Simulation summary

r²SCAN-D4//PBE0-D3(BJ) predicts that the gas-phase reaction Co(MeCp)(C2H4)2 → Co(C2H4)2 + MeCp (remark: not checked against measurements) has a DH_298 (bond dissociation enthalpy) of 287.3 kJ/mol.
HSE06 ΔSCF on r²SCAN geometries gives an O atom (neighbours Zn at 1.95 Å (which has 4 O), In at 2.06 Å (5 O), In at 2.13 Å (6 O)) in a-In-Zn-O (cation ratio In:Zn = 5:1) (defect-free, melt-quenched sample 2) (remark: not checked against measurements; a learned potential made the glass) a core-electron binding energy shift ΔCEBE of O 1s from the O mean in the defect-free film of -0.69 eV.
harmonic transition-state theory on optB88-vdW//rev-vdW-DF2 predicts that the reaction CH3C(CH)O* → CH3CCH* + O* on Si-terminated CoSi2(111) (remark: the same calculation in rev-vdW-DF2 missed its lab check on barriers) has a log10 of the forward rate coefficient in s⁻¹ at 200 °C of -1.0, a log10 of the forward rate coefficient in s⁻¹ at 300 °C of 1.3, a log10 of the forward rate coefficient in s⁻¹ at 400 °C of 3.0 and a log10 of the reverse rate constant in s⁻¹ at 300 °C, per site at unit coverages of 2.2.
transition-state theory on optB88-vdW//r²SCAN+rVV10 predicts that the reaction N-H* + Hf(OtBu)4 → N-Hf(OtBu)3* + tBuOH (Hf(OtBu)4 = tetrakis(tert-butoxo)hafnium) at a full inhibitor layer of acetylacetone (enol) (bound by Hacac + NH2* → C5H7O2* + NH3; 3.4 per nm²) on amorphous Si3N4 with 4.3 NH2 and 4.3 NH per 100 Å² of surface (supercell area 1.16 nm², p_gas = 10 Pa) (remark: not checked against measurements; crowded by its periodic images; from a constrained structure, not a true saddle; its edge-sharing tetrahedra may be unusually reactive; one patch of a glass that a learned potential made; other bonds change too; the slab has a lower form; with estimated vibrations) has a log k (base 10, k in s⁻¹) for the surface reaction from the adsorbed state at 250 °C of -67.4.